DFT results

NbWGe in P-62m
functional: PET-OMAD-S (machine-learned potential)
remark: without LO-TO splitting
top optical phonon: 312 cm-1

InSSiTe2 in C2, monoclinic
functional: r2SCAN+D3(BJ)
remark: without LO-TO splitting
top optical phonon: 530 cm-1

Ag2F6GaIn in C2/m, monoclinic
functional: r2SCAN
remark: without LO-TO splitting
top optical phonon: 534 cm-1

Bi3BrO4 in P4/mmm, tetragonal
functional: BEEF-vdW
remark: without LO-TO splitting
top optical phonon: 470 cm-1

GeNa2PbSe4 in Cm, monoclinic
functional: HSE06
remark: without LO-TO splitting
top optical phonon: 279 cm-1

Au3Zn2Al in Cmmm, at 7.5 GPa
functional: PET-OMat-S (machine-learned potential)
remark: without LO-TO splitting
top optical phonon: 268 cm-1

Br4CaLi2 in C2/m, monoclinic
functional: PBEsol
remark: without LO-TO splitting
top optical phonon: 353 cm-1

Pd4Se in P-421c, tetragonal, +1.2% uniaxial strain along [001]
functional: PET-OMAD-S (machine-learned potential)
remark: without LO-TO splitting
top optical phonon: 232 cm-1

Cu2AlBSe4 in I-4, -3% uniaxial strain along [001]
functional: PBEsol
remark: without LO-TO splitting
top optical phonon: 551 cm-1

NiPd2Sn in Fm-3m, cubic
functional: PBEsol
remark: without LO-TO splitting
top optical phonon: 194 cm-1

Ag2GeSe2Te2Zn in P1, triclinic
functional: PET-MAD-S 1.6 (machine-learned potential)
remark: without LO-TO splitting
top optical phonon: 236 cm-1

BrHSeTl2 in P21/m, monoclinic, +2.4% biaxial strain in the (001) plane
functional: PBEsol
remark: without LO-TO splitting
top optical phonon: 2219 cm-1

C54 Al2Ru, -2% biaxial strain in the (001) plane
functional: PET-MAD-S 1.6 (machine-learned potential)
remark: without LO-TO splitting
top optical phonon: 476 cm-1

CNNb2Ta2 in P-3m1, trigonal
functional: PET-MAD-S 1.6 (machine-learned potential)
remark: without LO-TO splitting
top optical phonon: 606 cm-1

LuO8V2Y in I-4, tetragonal, on the lattice of LuInV2O8
functional: r2SCAN
remark: without LO-TO splitting
top optical phonon: 867 cm-1

Cu6In2N in Fm-3m
functional: SOGGA
remark: without LO-TO splitting
top optical phonon: 406 cm-1

ordered TaSi0.5Ge1.5 in P3m1, trigonal
functional: PET-MAD-S 1.6 (machine-learned potential)
remark: doubtful: it relaxed to a cell whose proportions differ from the given one's by over 8%; without LO-TO splitting
top optical phonon: 350 cm-1

Br4Cl2NaTeTl in C2, monoclinic, on the lattice of KNaTeBr4Cl2
functional: r2SCAN
remark: without LO-TO splitting
top optical phonon: 242 cm-1

ordered AlP0.6Sb0.4 in R3m, rhombohedral
functional: r2SCAN
remark: without LO-TO splitting
top optical phonon: 451 cm-1

KNa2Sb in Fm-3m, cubic
functional: PBEsol
remark: without LO-TO splitting
top optical phonon: 146 cm-1

double perovskite GeLa2MgO6, at 15 GPa
functional: HSE06
remark: without LO-TO splitting
top optical phonon: 821 cm-1

CuInSn2 in P4/mmm, tetragonal, on the lattice of Ag2CuIn
functional: PBEsol
remark: without LO-TO splitting
top optical phonon: 241 cm-1

CuInSe3Sr in P21/m, monoclinic
functional: PET-OMAD-S+D3(BJ) (machine-learned potential)
remark: without LO-TO splitting
top optical phonon: 207 cm-1

Ba2I6NaTl in R3, rhombohedral
functional: PBEsol
remark: without LO-TO splitting
top optical phonon: 122 cm-1

BiF6NO2 in Cmmm, orthorhombic, at 6 GPa
functional: r2SCAN+D3(BJ)
remark: without LO-TO splitting
top optical phonon: 2459 cm-1

Br2CdFTl in P21/m, monoclinic
functional: rVV10
remark: without LO-TO splitting
top optical phonon: 318 cm-1

Ca2O4Sn in Pbam, orthorhombic
functional: r2SCAN+D3(BJ)-ATM
remark: without LO-TO splitting
top optical phonon: 628 cm-1

GaRu2Ti3 in P4/mmm, tetragonal, on the lattice of Ti3Fe2Ga
functional: r2SCAN
remark: without LO-TO splitting
top optical phonon: 357 cm-1

HLiSe in P-1, triclinic, on the lattice of InHSe
functional: r2SCAN+D3(BJ)
remark: without LO-TO splitting
top optical phonon: 4401 cm-1

ordered SnSe0.75Te0.25 in R-3m, rhombohedral, +1.5% biaxial strain in the (0001) plane
functional: PBEsol
remark: without LO-TO splitting
top optical phonon: 153 cm-1

β-cristobalite AlPO4 in F-43m
functional: r2SCAN
remark: without LO-TO splitting
top optical phonon: 1196 cm-1

Mg2S3SeZn2 in P3m1, trigonal
functional: r2SCAN
remark: without LO-TO splitting
top optical phonon: 390 cm-1